Simulation summary

MACE-MPA-0 (machine-learned potential) run on tetragonal CdPb6Se7 [I4/mmm], -0.5% biaxial strain parallel to (110) finished: strain energy = 0.495 meV atom⁻¹, average in-plane stress (tensile positive) = -0.545 GPa
HSE06 hybrid DFT run on orthorhombic ordered Sn0.5Ge0.25Si0.25 [Pmm2], +1.5% biaxial (001) strain at constant perpendicular cell length finished: strain energy = 5.061 meV atom⁻¹, average in-plane stress (tensile positive) = 1.883 GPa
GGA-PBEsol run on LaCuSnS3 [P21/m], -1% biaxial strain in the (001) plane finished: strain energy = 0.871 meV atom⁻¹, average in-plane stress (tensile positive) = -0.621 GPa
HSE06 hybrid DFT run on delta-Pd2Al3 [P-3m1], +2% biaxial strain in the (11-20) plane (remark: doubtful) finished: strain energy = 9.793 meV atom⁻¹
r2SCAN0+SOC run on rhombohedral Ga5PAsSb3 [R3m], +1.6% biaxial strain parallel to (10-10) finished: strain energy = 6.152 meV atom⁻¹, average in-plane stress (tensile positive) = 2.354 GPa
Tersoff (force field) run on tetragonal Si5C3 [I-42m], +1.5% [001] uniaxial strain finished: strain energy = 1.643 meV atom⁻¹, uniaxial stress (tension positive) = 2.830 GPa
r2SCAN meta-GGA run on hexagonal BiInO2 [P63/mmc], -2.4% biaxial strain parallel to (11-20) (remark: doubtful) finished: strain energy = 11.96 meV atom⁻¹
GGA-PBEsol run on rhombohedral ordered Mg0.8Zn0.2Se [R3m], -1.5% [1-100] uniaxial strain finished: strain energy = 0.849 meV atom⁻¹, uniaxial stress (tension positive) = -0.707 GPa
GGA-PBEsol run on rhombohedral ordered Mg0.5Zn0.5Se [R3m], -1.5% biaxial strain parallel to (0001) finished: strain energy = 3.697 meV atom⁻¹, average in-plane stress (tensile positive) = -1.594 GPa
PBEsol+U run on tetragonal Zn2MgO3 [I-4m2], +2% biaxial strain parallel to (001) finished: strain energy = 2.691 meV atom⁻¹, average in-plane stress (tensile positive) = 1.887 GPa
rigid-ion Morse (force field) run on LN-type TiZnO3, -1.5% [0001] uniaxial strain finished: strain energy = 2.109 meV atom⁻¹, uniaxial stress (tension positive) = -4.451 GPa
r2SCAN meta-GGA run on Ba2ZnSeO6 [Fm-3m], +1.2% biaxial strain in the (001) plane finished: strain energy = 0.879 meV atom⁻¹, average in-plane stress (tensile positive) = 0.866 GPa
GGA-PBEsol run on tetragonal HgCd2MgSe4 [I-42m], +1.2% biaxial strain parallel to (001) finished: strain energy = 1.005 meV atom⁻¹, average in-plane stress (tensile positive) = 0.479 GPa
PET-OMAD-S (machine-learned potential) run on tetragonal AuTa [P4/nmm], +2.4% [100] uniaxial strain finished: strain energy = 4.354 meV atom⁻¹, uniaxial stress (tension positive) = 3.102 GPa
r2SCAN+D3(BJ)-ATM run on Ba2LaTaO6 [R-3], -3% biaxial strain in the (0001) plane, other dimensions held finished: strain energy = 32.33 meV atom⁻¹, average in-plane stress (tensile positive) = -11.54 GPa
AM05 run on AlSb [F-43m], -1.5% biaxial strain in the (110) plane finished: strain energy = 4.538 meV atom⁻¹, average in-plane stress (tensile positive) = -1.675 GPa
optPBE-vdW run on rhombohedral ZnGaInO4 [R3m], -4.5% [11-20] uniaxial strain finished: strain energy = 12.78 meV atom⁻¹, uniaxial stress (tension positive) = -7.473 GPa
DFT-LDA run on rhombohedral Al4P2AsSb [R3m], -1.5% biaxial strain parallel to (0001) finished: strain energy = 5.315 meV atom⁻¹, average in-plane stress (tensile positive) = -2.524 GPa
PET-OMat-S (machine-learned potential) run on InAlN2 [R3m], -0.8% biaxial strain in the (10-10) plane finished: strain energy = 1.647 meV atom⁻¹, average in-plane stress (tensile positive) = -2.499 GPa
GGA-PBEsol run on In3Al2P3Sb2 [R3m], +2.25% shear strain between [11-20] and [0001] finished: strain energy = 1.050 meV atom⁻¹, σ_shear = 0.562 GPa
GGA-PBEsol run on monoclinic ordered In0.25Al0.75N [Pm], +1% biaxial strain parallel to (010) finished: strain energy = 2.586 meV atom⁻¹, average in-plane stress (tensile positive) = 3.625 GPa
r2SCAN meta-GGA run on SrSnV2O8 [P-3m1], -4.5% biaxial strain in the (11-20) plane finished: strain energy = 24.43 meV atom⁻¹, average in-plane stress (tensile positive) = -5.699 GPa
r2SCAN+SOC run on tetragonal Al2In2SbAs3 [P-4m2], +1.5% strain along the [001] axis, no transverse cell relaxation finished: strain energy = 1.654 meV atom⁻¹, uniaxial stress (tension positive) = 1.305 GPa
PET-OMat-S+D3(BJ) (machine-learned potential) run on rhombohedral Al2In3P2As3 [R3m], +0.5% biaxial strain parallel to (0001) finished: strain energy = 0.497 meV atom⁻¹, average in-plane stress (tensile positive) = 0.647 GPa